Simulation summary

La3NTeSe [P21/m], (110) surface, 7.6 Å film
functional: DFT-r2SCAN
surface energy: 0.68 J/m²

(010)-oriented RhMg<sub>2</sub> surface [Cmcm, no. 63], 13.6 Å film
functional: DFT-HSE06
remark: doubtful: it includes the strain energy of another functional's geometry
surface energy: 1.24 J/m²

(110)-oriented TiBaO<sub>3</sub> surface [C2/c, no. 15], 15.1 Å film
functional: DFT-r2SCAN
surface energy: 0.49 J/m²

Ta4NiP [P4/mcc], (101) surface, 5.7 Å film
functional: HSEsol
remark: doubtful: it includes the strain energy of another functional's geometry
surface energy: 2.94 J/m²

(110)-oriented Y<sub>4</sub>CN surface [Imma, no. 74], 10.0 Å film
functional: DFT-HSE06
remark: doubtful: it includes the strain energy of another functional's geometry
surface energy: 0.95 J/m²

(101)-oriented Ag<sub>4</sub>RhSc<sub>5</sub> surface [P4/mmm, no. 123], 13.0 Å film
functional: DFT-PBEsol
surface energy: 1.51 J/m²

FeRh2Al3 [P4/mmm], (110) surface, 4.1 Å film
functional: DFT-PBEsol
surface energy: 2.17 J/m²

(11-20)-oriented SnSrO<sub>3</sub> surface [R-3c, no. 167], 11.5 Å film
functional: r2SCAN+D3(BJ)-ATM
surface energy: 1.53 J/m²

(100)-oriented AlZn<sub>2</sub>Ti<sub>5</sub> surface [I4/mmm, no. 139], 5.9 Å film
functional: PET-MAD-S 1.6 (machine-learned potential)
surface energy: 2.04 J/m²

(11-20)-oriented AgYSe<sub>2</sub> surface [P-3m1, no. 164], 8.0 Å film
functional: optB88-vdW
remark: doubtful: it includes the strain energy of another functional's geometry
surface energy: 0.76 J/m²

(010)-oriented Sr<sub>5</sub>BaO<sub>6</sub> surface [C2/m, no. 12], 16.5 Å film
functional: DFT-PBEsol
surface energy: 1.29 J/m²

(10-10)-oriented AlGa<sub>2</sub>As<sub>3</sub> surface [P31m, no. 157], 6.0 Å film
functional: DFT (LDA)
remark: doubtful: it includes the strain energy of another functional's geometry
surface energy: 0.82 J/m²